DFT results

| crystal | space group | case | theory | lowest optical phonon at the zone centre (negative if imaginary) [cm⁻¹] |
|---|---|---|---|---|
| ZnPbSSe | No. 186 | external pressure of 2 GPa | DFT-LDA | 20.94 |
| Zn2Cd2SSe3 | No. 38 | - | r²SCAN | 38.41 |